DFT results

BiTaO$_{4}$ (bismuth tantalate) (No. 13) (temperature: 300) was studied in Boltzmann equation in PET-OMAD (on a structure that the potential relaxed and DFT didn't), where its MFP below which phonons contribute 50% of κ$_{lat}$ at 300 K (ML potential, BTE) equals 6.1 nm.